{"formula": "gas-phase dissociative ionization e⁻ + Fe(CO)3(thf) → Fe(CO)2(thf) + CO⁺ + 2 e⁻", "case": "thf: tetrahydrofuran", "xc": "ωB97M-V//ωB97X-D3(BJ)", "remark": "not checked against measurements; spin-contaminated", "thermochemical threshold energy at 0 K [eV]": 15.51}
{"formula": "inverse spinel SnZn2O4", "sg": "P4122", "case": "Sc-for-Zn substitution (Sc(Zn)), on the 4a site with 6 O neighbours at a mean 2.13 Å", "xc": "r²SCAN with HSE06 band edges", "remark": "a further charge may be stable; this method missed its lab check", "highest stable charge [e]": 1, "lowest stable charge [e]": 0.00}
{"formula": "CaSi", "sg": "Cmcm", "case": "N-vacancy pair (N(i)–V(Ca))", "xc": "r²SCAN", "remark": "not checked against measurements", "formation energy relative to that of N's most stable site (extreme Ca-rich limit, where a native defect costs no energy) [eV]": 2.82, "formation energy relative to that of N's most stable site (extreme Si-rich limit, where a native defect costs no energy) [eV]": 0.24, "formation energy relative to that of N's most stable site (chemical potentials midway between their two extremes) [eV]": 1.53}
{"formula": "cubic CdTe", "case": "F-for-Te substitution (F(Te)), charge -1, atom: Te with 4 Cd at 2.81 to 2.99 Å, 4.6 Å from the defect", "xc": "HSE06 ΔSCF on r²SCAN geometries", "remark": "such values missed their lab check, which had only other elements", "core-level Te 3d binding-energy shift (relative to the perfect crystal) [eV]": -0.49}
{"formula": "Ru(acac)2(CO)2 adsorbed on Ru(0001) precovered with 13.2 Al per nm²", "case": "1.59 nm² cell, acac: acetylacetonate", "xc": "rev-vdW-DF2", "remark": "this method missed its lab check on clean surfaces; the surface itself rearranges; the search may have missed a lower arrangement of the layer", "adsorption energy (negative if bound) [eV]": -3.44}
{"formula": "TiSi", "sg": "Pnma", "case": "B-vacancy pair (B(i)–V(Ti))", "xc": "RPBE + defect scattering theory", "remark": "not checked against measurements; only the initial slope, as a whole at.% may add far less; only metastable, as the same atoms are lower as a pair", "residual resistivity in the dilute limit (averaged over directions) [μΩ cm per at.%]": 58.0}
{"formula": "amorphous multicomponent oxide with In, Ga and Zn cations in a mole ratio of 1:1:2", "case": "O atom (bonded to 2 Ga and 1 Zn; 3.97 Å from the defect) at interstitial H (charge -1; as H on metal; nearest metals Zn at 1.6 Å, Ga at 1.7 Å, Ga at 3.5 Å, In at 3.5 Å and In at 3.6 Å)", "xc": "r²SCAN", "remark": "not checked against measurements; a learned potential made the glass; usually not the lowest form at this charge; without the cell's charged background, about 0.2 eV higher per unit of positive charge; with the core hole its sign may differ", "initial-state O 1s binding-energy shift (relative to its element's mean in the defect-free film) [eV]": 0.23, "initial-state O 1s binding-energy shift (relative to the same atom without the defect) [eV]": -0.01}
{"formula": "clean (110) surface of molybdenum", "case": "band of the N-C stretch of CH3 bonded to N (one mode per cell) at the reacting site after the step NMe2* → NMe* + CH3* (earlier: NMe2 is adsorbed alone), 1.1 nm² cell", "xc": "rev-vdW-DF2", "remark": "not checked against measurements; the product may have lower forms", "infrared intensity (per cell, field normal to the surface) [km/mol]": 13}
{"formula": "4H-SiC", "case": "Ga-Mg pair (Ga(Si)–Mg(Si)), 4H polytype, charge -1, Cs symmetry, local vibrational mode: the 2nd highest of 3, mostly of atoms other than the defect's Mg, in a phonon gap", "xc": "r²SCAN", "remark": "its lab check passed, but had no case like this; the ground state's spin is unsure", "harmonic wavenumber [cm-1]": 687, "harmonic wavenumber (²⁶Mg in place of ²⁴Mg at the defect's Mg) [cm-1]": 686, "harmonic wavenumber (¹³C in place of ¹²C at a C 2.10 Å from the defect's Mg) [cm-1]": 671}
{"formula": "HF-induced Ge–F bond rupture in Ge(OH)3-F in aqueous media", "case": "3 further explicit waters, etchant at 1 mol/L, associative path", "xc": "DLPNO-CCSD(T)/CBS//B3LYP-D4 plus ωB97M-V/SMD solvation", "remark": "this method missed its lab check", "Gibbs energy of the reactant complex relative to the separated reactants (25 °C) [kJ/mol]": 19.6, "Gibbs energy of the first transition state relative to the separated reactants (Ge-F forms and H transfer, 25 °C) [kJ/mol]": 36.1, "Gibbs energy of the intermediate relative to the separated reactants (adduct, 25 °C) [kJ/mol]": 18.1, "Gibbs energy of the second transition state relative to the separated reactants (Ge-F breaks and H transfer, 25 °C) [kJ/mol]": 34.8, "Gibbs energy of the product complex relative to the separated reactants (25 °C) [kJ/mol]": 19.6}
{"formula": "pristine GaP(110)", "case": "reaction As(CH3)3(g) → As(CH3)2* + CH3* (dissociative adsorption; As(CH3)2 goes to the P atom and CH3 to the Ga atom) at two bonded surface atoms (bare Ga and bare P), 1.25 nm² cell", "xc": "HSE06-D3(BJ)//r²SCAN+rVV10", "remark": "r2SCAN+rVV10 missed its lab check on barriers; a higher saddle may lie on the way", "activation barrier (from the adsorbed state) [eV]": 2.68, "transition-state energy (relative to the separated reactants) [eV]": 1.19, "reverse barrier [eV]": 2.69}
{"formula": "Ga-Zn-O in the amorphous phase (Ga:Zn at. ratio 1:2)", "case": "O atom (bonded to 1 Ga and 2 Zn at 1.83 to 1.95 Å), defect-free, quenched sample 3", "xc": "HSE06 on r²SCAN geometries", "remark": "such values missed their lab check; a learned potential made the glass; the sign means little, as η is near 1", "quadrupole coupling C_Q of ¹⁷O [MHz]": 4.60}